r²SCAN+rVV10 predicts that Tm3Sb (space group P42/n) has a states at the Fermi level per eV per atom of its element (Tm 5d) of 0.89, a states at the Fermi level per eV per atom of its element (Sb 5s) of 0.013 and a states at the Fermi level per eV per atom of its element (Sb 5p) of 0.11.
DFT (r2SCAN) gives intermetallic CeNiSn₂ (space group Cmcm) a states at the Fermi level per eV per atom of its element (Ce 5d) of 0.58, a states at the Fermi level per eV per atom of its element (Ce 4f) of 0.50, a states at the Fermi level per eV per atom of its element (Ni 3d) of 0.49, a states at the Fermi level per eV per atom of its element (Sn 5s) of 0.031 and a states at the Fermi level per eV per atom of its element (Sn 5p) of 0.24.
DFT (r2SCAN) predicts that Y4Rh2In5 (space group P2/m) has a states at the Fermi level per eV per atom of its element (Y 4d) of 0.62, a states at the Fermi level per eV per atom of its element (Rh 4d) of 0.29, a states at the Fermi level per eV per atom of its element (In 5s) of 0.046 and a states at the Fermi level per eV per atom of its element (In 5p) of 0.43.
DFT (r2SCAN) predicts that intermetallic CaAg₈Al₄ (space group I4/mmm) has a states at the Fermi level per eV per atom of its element (Ca 3d) of 0.45, a states at the Fermi level per eV per atom of its element (Ag 4d) of 0.044 and a states at the Fermi level per eV per atom of its element (Al 3p) of 0.35.